Simulation summary

An interstitial O atom (O$_{\mathrm{i}}$) in wurtzite GaN (charge state +1, 1 unpaired electron) was studied in r2SCAN + T-matrix (remark: not checked against measurements; the defect's scattering is probably a little low; a weak resonance can come from the cell's size; leaves out scattering by the defect's spin or reorientation), where its resonance frequency for phonon scattering equals 3.6 THz.
amidine formation on Cu(111) via Me-amd(ad) + H$_2$O(ad) → HMe-amd(ad) + OH(ad) (HMe-amd: N,N'-dimethylacetamidine, Me-amd: N,N'-dimethylacetamidinate) was studied in rev-vdW-DF2 (remark: this method missed its lab check), where its energy barrier measured from the isolated adsorbed reactants equals 0.11 eV.
CO$_2$ adsorbed on OH-terminated amorphous SiO$_2$ (4.1 OH nm⁻²) (coverage 0.69 per nm², reacted: its C on 1 O, 1 of its O on 1 Si, inserted into a surface bond, and in the surface 1 Si-O bond opened) was studied in rev-vdW-DF2//r2SCAN+rVV10 (remark: the same calculation in r2SCAN+rVV10 missed its lab check; one small patch, and a learned potential made the glass; the surface is metastable, as it has a lower form; other products may be lower), where its reaction energy for chemisorption from the gas, with reaction at the surface (negative = exothermic) equals -0.33 eV.
Within r2SCAN molecular dynamics, the Si recoil in Si [Fd-3m, #227] (coordination 4 Si, 144-atom box, 0 K, recoil angle ≈3° to [221] and 19° to a PKA-to-neighbor bond vector, impact parameter b = 0.8 Å for Si 2.2 Å ahead) is found to have a highest kinetic energy reached by any atom except the primary knock-on atom after a recoil of 17.2 eV of 9.1 eV.
a supported cluster of 4 tin atoms on bare β-Mo$_2$N(001) (lowest-energy structure found, unreacted with the surface) was studied in r2SCAN+rVV10 (remark: this method missed its lab check; the slab's magnetism may be an artefact), where its −E$_{form}$ per atom of the adsorbed cluster, relative to isolated adatoms (positive = stable) equals -0.14 eV, its E$_{detach}$ (one atom to an isolated adatom) equals -0.07 eV, its E$_b$/n relative to isolated gas-phase atoms (positive = bound) equals 4.36 eV and its splitting energy into 2-atom + 2-atom adsorbed clusters equals 0.69 eV.
Within BEEF-vdW on rescaled rev-vdW-DF2 geometries, one zinc atom incorporated on the silicon sublattice of ScSi at 2.1 Å below the scandium-terminated (010) face (axes c < a < b) (remark: the same calculation in rev-vdW-DF2 missed its lab check on pure metals; run without spin, though it may be magnetic; reference state: run without spin, though it may be magnetic) is found to have an E$_{seg}$ (vs. equivalent site 5.4 Å deep, negative when this site is preferred) of -0.16 eV.
the gas-phase dissociation SiFClI2 → SiFI2 + Cl was studied in PBE0-D3(BJ)//ωB97X-D3(BJ) (remark: not checked against measurements), where its 0 K bond dissociation energy equals 4.42 eV.
Within rev-vdW-DF2, the reaction cyclo[CH2CH2CH2CHCHCH]* → chd* + H* on Si-terminated Mo5Si3(110) (chd: 1,3-cyclohexadiene) is found to have a C-H bond length in the transition state (breaking bond) of 1.45 Å, an imaginary frequency of the transition state (magnitude, rigid slab) of 651 1/cm, a q$_{Bader}$(ads) at the TS of -1.45 e and a change in forward activation energy on including zero-point energy of -0.13 eV.
Cu in place of one Mo atom 4.4 Å below the Mo(110) surface was studied in rev-vdW-DF2 (remark: this method missed its lab check on pure metals), where its substitutional energy of Cu at the Mo site (μ_Cu and μ_Mo from the pure solids) equals 1.08 eV.
the reaction ScCp3(g) + 3 AlH3(N(CH3)3)(g) → Al3Sc(s) + 3 CpH(g) + 3 N(CH3)3(g) + 3 H2(g) was studied in ωB97M-V with measured sublimation enthalpies and rev-vdW-DF2's formation energy of the solid (remark: this method missed its lab check), where its reaction enthalpy at 298 K equals 1.96 eV.
Within r²SCAN, Hf-doped wurtzite Al$_{0.75}$Sc$_{0.25}$N with Hf on 6.25% of cation sites and charge-compensating vacancies on 2.08% of cation sites ((0001) film, in-plane biaxial strain -2%, a single quasi-random Al$_{32}$Sc$_{12}$Hf$_3$N$_{48}$ configuration) (remark: not checked against measurements) is found to have a static dielectric constant in the c-plane, strain-clamped of 9.30 and a static dielectric constant along c at fixed strain of 13.65.
Within r2SCAN with half a core hole, an O atom (neighbours Ga at 1.87 Å (which has 4 O), Ga at 1.92 Å (4 O), In at 2.11 Å (5 O); 2.56 Å from the defect) at an O vacancy (charge +2; the missing O was bonded to 2 In and 2 Ga; nearest metals Ga at 2.2 Å, In at 2.3 Å, Ga at 2.3 Å, In at 2.7 Å and Zn at 3.0 Å) in am-InGaZnO$_4$ (remark: such values missed their lab check; a learned potential made the glass; includes a lasting rearrangement of the glass) is found to have a change in oxygen K-edge X-ray absorption onset energy from that of the same atom without the defect of -0.46 eV and an O K-edge absorption centroid shift relative to the same atom without the defect of -0.13 eV.